First-principles data

With r2SCAN meta-GGA, we obtain for niobium substituting for zirconium (Nb_Zr) in Pt3RuSi4Zr2 (P-4m2) (1 out of 8) a density of states within about 0.4 eV of the Fermi energy of 0.284 states/eV per atom. Calculations on the (11-20) surface of MgCdS2 (R3m) (6.1 Å film) with HSE06 hybrid DFT yield a computed E_gap of 3.33 eV. Calculations on the (110) surface plane of CuV2O6 (copper metavanadate) (P-1) (6.4 Å thin film) with DFT (PBEsol) yield an average nearest-neighbor distance of 1.700 angstrom, a distance between the top and bottom atomic planes of the slab of 5.183 angstrom and a min. internuclear distance of 1.639 angstrom. With DFT-LDA, we obtain for the (110) surface plane of anatase-type zirconia (4.2 Å thin film) (remark: doubtful: it includes the strain energy of another functional's geometry) a specific surface energy of 1.97 J/m2. As measured, ZrO2 (amorphous) has a mean surface energy of 0.7 J/m² (surface enthalpy, derived from experimental data). Calculations on the (110) surface plane of inverse Heusler CoGeMn2 (F-43m) (6.0 Å thin film) with r2SCAN meta-GGA (remark: doubtful: it includes the strain energy of another functional's geometry) yield a specific surface energy of 1.12 J/m2. With HSEsol, we obtain for the (110) surface plane of LaNbO4 (lanthanum niobate) (Cmc2_1) (7.6 Å thin film) (remark: doubtful: it includes the strain energy of another functional's geometry) a specific surface energy of 0.95 J/m2. With mBEEF, we obtain for a neutral vacancy on the iron sublattice (V_Fe) in Fe3Hf2Sn (P6_3/mmc) (36 atoms/cell) (remark: doubtful) a net spin magnetic moment per cell of 25.69 μB. Calculations on the (11-20) surface plane of CdSe2Te2Zn3 (R3m) (8.4 Å thin film) with HISS yield a computed E_gap of 2.82 eV. Calculations on nickel substituting for chromium (Ni_Cr) in CrRh3 (Pm-3m) (1 out of 8) with DFT (PBEsol) (remark: doubtful) yield an a-axis lattice constant of 3.735 angstrom, a mean distance between the dopant and its 12 nearest neighbours of 2.650 angstrom and a change in cell volume per atom of -0.325 %. With HISS, we obtain for a 2D form of 1T-niobium ditelluride (P-3m1) (4 ML) a density of states within about 0.2 eV of the Fermi energy of 0.512 states/eV per atom. Calculations on La2PdRh (Pm) with MACE-MPA-0 (machine-learned potential) yield a K0 of 66 GPa. With HSE06 hybrid DFT, we obtain for the (010) surface plane of As4Ga4InSb (Imm2) (8.3 Å thin film) a specific surface energy of 0.58 J/m2. With MACE-MPA-0 (machine-learned potential), we obtain for nitrogen substituting for oxygen (N_O) in La4O (R-3m) (1 out of 7) a substitutional energy of 3.07 eV. With DFT (PBEsol), we obtain for Ta2NbIn2Se6 (R32) a cell volume per atom of 22.9 Å3/atom. With DFT-LDA, we obtain for AlMn2Rh4Si (P4/mmm) (remark: doubtful: it includes the strain energy of another functional's geometry) a mixing energy relative to MnRh2Al and MnRh2Si in the Fm-3m structure of -24.38 meV atom⁻¹. With DFT (PBEsol), we obtain for gold substituting for platinum (Au_Pt) in PtSr3 (P312) (1 out of 6) a density of states within about 0.4 eV of the Fermi energy of 0.646 states/eV per atom. With WC, we obtain for rhodium substituting for niobium (Rh_Nb) in Nb3S4 (P6_3/m) (1 out of 12) a density of states within about 0.4 eV of the Fermi energy of 0.437 states/eV per atom. With MS-PBEl, we obtain for IrSnTe4 (C2/m) (remark: doubtful: it includes the strain energy of another functional's geometry) a heat of formation of -0.22 eV per atom. Calculations on antimony substituting for selenium (Sb_Se) (site 1 of 2) in S4Se2Sn3 (P3m1) (1 out of 14) with HSE06+D3(BJ) (remark: doubtful: it includes the strain energy of another functional's geometry) yield a substitutional energy of 2.38 eV. With HISS, we obtain for Cd2S3TeZn2 (P3m1) a computed ε(lowest unoccupied) − ε(highest occupied) of 0.816 eV. With DFT (PBEsol), we obtain for a neutral Zn vacancy (site 3 of 4) in Zn7Se6Te (Imm2) (28-atom cell) a computed largest energy gap near the Fermi level of 0.725 eV and a computed ε(lowest unoccupied) − ε(highest occupied) of 0.000 eV. Calculations on W3CrCN3 (P3m1) with r²SCAN+rVV10 yield a density of states within about 0.4 eV of the Fermi energy of 0.506 states/eV per atom. With r²SCAN+D3(BJ)-ATM+SOC, we obtain for lutetium substituting for yttrium (Lu_Y) in LaOs4Y (F-43m) (1 out of 4) a substitutional energy of -0.05 eV. With PET-OMat-S (machine-learned potential), we obtain for GaInN3Sc (Cc) a Hill shear modulus of 56.83 GPa, an isotropic Young's modulus in the Voigt–Reuss–Hill (VRH) scheme of 149.6 GPa, an ω_max(Γ) of the simulation cell of 601.4 cm⁻¹, a mixing energy relative to GaIn2N3 and GaSc2N3 in the Imm2 structure of 3.781 meV atom⁻¹, a Poisson's ratio (Voigt–Reuss–Hill average) of 0.317 and a polycrystalline longitudinal sound velocity of 6.306 km/s.